Computed values

When Pd<sub>9</sub>Al<sub>2</sub>Cd (P-3m1, #164) is calculated with PBEsol, the ΔH<sub>f</sub> is -0.5 eV atom⁻¹.